DFT results

PET-OMat-S (machine-learned potential) gives LaPbSn2 (space group P4/mmm) a formation enthalpy of -0.5 eV atom⁻¹.
DFT-LDA predicts that a (001)-oriented surface of palladium diarsenide (PdAs2) (space group C2/c) (film thickness 8.0 Å) has a surface energy of 1.4 J/m².
DFT-LDA predicts that the (100) surface of In3P2Sb (space group I-4m2) (4.3 Å film) (remark: doubtful: it includes the strain energy of another functional's geometry) has a surface energy of 0.5 J/m².
DFT (PBEsol) predicts that lead at the lithium position (PbLi) (site 2 of 2) in monoclinic lithium zirconium oxide (1 of 12 replaced) (remark: doubtful: it includes the strain energy of another functional's geometry) has an energy of substitution of 6.2 eV.
PET-OMat-S (machine-learned potential) predicts that a neutral palladium vacancy defect (VPd) (site 2 of 2) in MnPd2 (space group Pnma) (24-atom supercell, Mn-rich conditions) has a formation energy E_f of 1.2 eV.
DFT (PBEsol) predicts that AsGa3P2 (space group I-4m2) has a mean atomic volume of 21 Å³/atom.
DFT-LDA gives an ultrathin sheet of diantimony tritelluride (Sb2Te3) (space group R-3m) (2L) an electron affinity χ of 4.6 eV.
DFT (PBEsol) gives the (001) surface of Na4ZnCdS4 (space group I222) (5.4 Å film) an electron affinity χ of 2.6 eV.